First-principles data

Q: What does PBEsol give for SrAu5 (P6/mmm, no. 191) (remark: not checked against measurements)?
A: The G/A (ballistic) across (0001) is 0.691 ×10¹⁵ S/m², the G/A (ballistic) across (10-10) is 0.421 ×10¹⁵ S/m², the G/A (ballistic) across (11-20) is 0.435 ×10¹⁵ S/m², the G/A (ballistic) across (10-11) is 0.614 ×10¹⁵ S/m² and the average Sharvin conductance per unit area over all plane orientations is 0.537 ×10¹⁵ S/m².

Task: estimate the r2SCAN + SOC result for D022 TaPd3 (relaxed using the r2SCAN functional).
Answer: G/A (ballistic) across (001) 0.430 ×10¹⁵ S/m², G/A (ballistic) across (100) 0.497 ×10¹⁵ S/m², G/A (ballistic) across (110) 0.538 ×10¹⁵ S/m², G/A (ballistic) across (101) 0.483 ×10¹⁵ S/m² and G/A (ballistic) across (111) 0.525 ×10¹⁵ S/m²

Task: estimate the HSE06 result for LuSi (Cmcm, no. 63) (remark: not checked against measurements).
Answer: G/A (ballistic) across (111) 0.571 ×10¹⁵ S/m² and average Sharvin conductance per unit area over all plane orientations 0.468 ×10¹⁵ S/m²

Task: estimate the r²SCAN result for Pd3Bi (Pmma) (r2SCAN structure, axes c < b < a).
Answer: G/A (ballistic) across (001) 0.466 ×10¹⁵ S/m², G/A (ballistic) across (100) 0.357 ×10¹⁵ S/m², G/A (ballistic) across (010) 0.332 ×10¹⁵ S/m², G/A (ballistic) across (110) 0.342 ×10¹⁵ S/m², G/A (ballistic) across (101) 0.458 ×10¹⁵ S/m² and G/A (ballistic) across (011) 0.407 ×10¹⁵ S/m²

Task: estimate the HSE06 result for Ca3Au (Pnma, no. 62) (r2SCAN-optimized geometry with lattice parameters c < a < b).
Answer: G/A (ballistic) across (001) 0.378 ×10¹⁵ S/m², G/A (ballistic) across (100) 0.333 ×10¹⁵ S/m², G/A (ballistic) across (010) 0.377 ×10¹⁵ S/m², G/A (ballistic) across (110) 0.368 ×10¹⁵ S/m², G/A (ballistic) across (101) 0.342 ×10¹⁵ S/m² and G/A (ballistic) across (011) 0.386 ×10¹⁵ S/m²

Q: What does TASK give for NbRh (P2/m, no. 10) (remark: not checked against measurements; the lattice has imaginary phonons at 295 K in one or more functionals)?
A: The G/A (ballistic) across (111) is 1.03 ×10¹⁵ S/m² and the average Sharvin conductance per unit area over all plane orientations is 0.968 ×10¹⁵ S/m².

Task: estimate the TASK result for Ga (Cmcm, no. 63) (remark: not checked against measurements; the lattice has imaginary phonons at 295 K in one or more functionals).
Answer: G/A (ballistic) across (111) 1.05 ×10¹⁵ S/m² and average Sharvin conductance per unit area over all plane orientations 1.02 ×10¹⁵ S/m²

Task: estimate the HSE06 result for Ti3Rh5 (Pbam, no. 55) (r2SCAN-optimized geometry with lattice parameters c < a < b).
Answer: G/A (ballistic) across (111) 0.380 ×10¹⁵ S/m²